Q: What does DD-RSH-CAM give for the Mg interstitial in 3C-carborundum (remark: a further charge may be stable; a lower state may be missing; this method missed its lab check)?
A: The highest stable charge is 2 e and the lowest stable charge is 0.00 e.

Q: What does r2SCAN give for an O atom (bonded to 1 In and 3 Zn; 3.28 Å from the defect) at interstitial H (charge -1; as a hydroxyl; nearest metals Zn at 2.4 Å, Ga at 2.5 Å, Ga at 2.6 Å, In at 2.8 Å and Ga at 2.8 Å) in amorphous In-Ga-Zn-O (In:Ga:Zn = 2:1:2) (remark: not checked against measurements; a learned potential made the glass; the structure isn't a minimum in HSE06; it may ionize in a larger cell; metals trap two of the electrons, and in HSE06 such forms are almost never as stable as charge +1; includes a lasting rearrangement of the glass; without the cell's charged background, about 0.2 eV higher per unit of positive charge; with the core hole its sign may differ)?
A: The initial-state O 1s binding-energy shift (relative to its element's mean in the defect-free film) is 0.11 eV and the initial-state O 1s binding-energy shift (relative to the same atom without the defect) is 0.25 eV.

Task: estimate the r2SCAN+rVV10 result for pseudomorphic silver on the bare (100) face of cubic-phase TaN (3 atomic layers) (remark: a soft, vacancy-free slab, unlike the real crystal; the slab's layers can slide, which moves energies by 0.2 eV).
Answer: work function 4.16 eV, shortest distance from the first layer to substrate N 2.37 Å, Bader charge per atom of the first layer -0.02 e, magnitude of the top layer's Hirshfeld spin moment per atom 0.00 μB and top layer's d-band centre relative to the Fermi level -4.23 eV

Task: estimate the HSE06 on r2SCAN geometries result for an O atom (bonded to 2 In, 1 Ga and 1 Zn; 3.86 Å from the defect) at interstitial H (charge -1; as a hydroxyl; nearest metals Zn at 2.2 Å, In at 2.6 Å, Ga at 2.6 Å, In at 2.7 Å and In at 2.8 Å) in melt-quenched amorphous InGaZnO4 (quench rate 3 K/ps) (remark: such values missed their lab check; a learned potential made the glass; metals trap two of the electrons, and in HSE06 such forms are almost never as stable as charge +1; includes a lasting rearrangement of the glass).
Answer: quadrupole coupling C_Q of ¹⁷O -2.80 MHz

Q: What does r2SCAN+rVV10 with HSE06 band edges give for Re substituting for Mo in 2H-moly disulfide in P6_3/mmc, hexagonal (remark: such peaks were too low in GaN)?
A: The emission peak if radiative (hole capture at charge 0) is 0.89 eV.

Q: What does rev-vdW-DF2 give for an adlayer of atomic H on Pt(111) (1.29 nm² cell)?
A: The mean formation energy per adsorbate (0.8 per nm², against H2(g)) is -0.46 eV, the mean formation energy per adsorbate (2.3 per nm², against H2(g)) is -0.45 eV, the mean formation energy per adsorbate (4.7 per nm², against H2(g)) is -0.43 eV, the mean formation energy per adsorbate (7.0 per nm², against H2(g)) is -0.42 eV, the mean formation energy per adsorbate (9.3 per nm², against H2(g)) is -0.40 eV and the mean formation energy per adsorbate (11.7 per nm², against H2(g)) is -0.39 eV.

Task: estimate the r2SCAN result for Mg-V co-doped wurtzite AlN with 25% Mg and 12.5% V on the cation sites (zero pressure, one Al30Mg12V6N48 SQS, single-domain state) (remark: not checked against measurements; the gap is narrow, which makes responses unsure).
Answer: elastic constant C11 316 GPa, elastic constant C12 125 GPa, elastic constant C13 109 GPa, elastic constant C33 251 GPa and elastic constant C44 94 GPa

Task: estimate the PBE0-D3(BJ) on r2SCAN+rVV10 geometries result for the reaction Si-O + HF → Si-F + H-O of one molecule with one Si-O bond in methylated silica glass (SiCOH) with equal numbers of methyl groups and Si atoms (simulation cell Si22C22O33H66) (at one Si–O–Si linkage of 132°, 1.63 Å breaking bond selected for a low-energy saddle point, target Si bonded to 3 O and 1 C, leaving O to 2 Si) (remark: the glass is a bond-switching model; the highest of 2 saddles; a higher saddle may lie on the way).
Answer: theoretical gap of the cell at Γ (at the transition state) 7.67 eV

Q: What does r2SCAN+rVV10 give for one Zn atom on free-standing monolayer 1H-MoS2 with three empty S columns about one ring (at the transition state for passing through)?
A: The distance from the sheet's mid-plane is 0.00 Å, the Bader charge of Zn is -0.17 e, the Hirshfeld moment of Zn is 0.04 μB, the net spin moment is 0 μB, the shortest Zn-Mo distance is 2.32 Å and the deformation energy of the sheet is 1.35 eV.

Q: What does PBE0-D3(BJ)/SMD//B3LYP-D4 give for the aqueous reaction HCl + Zn(OH)(OGa(OH)2(H2O))(H2O)2 → Ga(OH)3(H2O) + ZnCl(OH)(H2O)2 (undissociated molecules at 1 mol/L in pure water, no explicit solvent) (remark: checked against only a few measurements)?
A: The Gibbs energy of reaction at 25 °C is -38.6 kJ/mol.

Task: estimate the r2SCAN result for a freestanding 0.73 nm (11-20) film of hexagonal tantalum(III) nitride (TaN) in P-6m2, hexagonal (5-layer slab) (remark: magnetic here, unlike the bulk, perhaps spuriously).
Answer: relaxed interlayer spacing (layers 1 and 2 from the top) 1.334 Å, relaxed interlayer spacing (layers 2 and 3 from the top) 1.492 Å and relaxed interlayer spacing (layers 3 and 4 from the top) 1.493 Å

Q: What does RPBE ΔSCF on r2SCAN+rVV10 geometries give for a surface O atom (bonded to 3 Ti, and to Hf of the adsorbate; 0.1 Å above the adsorbate-free surface's top heavy atom) beside intact adsorbed HfF4 on (111) face of TiN with a full O adlayer, one-third H-capped, occupying the positions of the missing next N layer (adsorbate coverage of 1.08 per nm²) (remark: its lab check passed, but had no case like this; an idealized termination)?
A: The core-level O 1s binding energy (from the Fermi level, calibrated to one measured line) is 530.71 eV.